compound; space group; functional; specific surface energy [J m⁻²]
Bi2Ba2O5(100); P21/c; r²SCAN+rVV10; 0.48